Computed values

Q: What does r²SCAN+rVV10 give for TiO2-ended tetragonal SrTiO3(001) after HBr adsorption at 5.0 per nm² on the bare surface (1.21 nm² cell) (remark: a rebuilt layer, which a real surface needn't reach; from a provisional projection)?
A: The pre-modification ⟨ICOHP(O–Ti)⟩ over unbroken backbonds of outward-displaced surface O coordinated by 2 added H is -5.69 eV and the average ICOHP(O–Ti) after modification over the back bonds that remain intact for a lifted surface O bound to 2 added H is -2.79 eV.

Q: What does r²SCAN+rVV10 give for a rearranged form of bare C54-TiSi2(001), after adsorbing 15.3 Br per nm² (1.57 nm² cell) (remark: a lower structure may exist; a rebuilt layer, which a real surface needn't reach; from a provisional projection; r2SCAN+rVV10's magnetism here may be an artefact)?
A: The ICOHP_avg,before of retained Si–Ti back bonds for surface Si that ends up bonded to 1 added Br is -2.68 eV and the post-modification mean ICOHP of surviving back bonds to Ti at surface Si bonded to 1 added Br is -2.75 eV.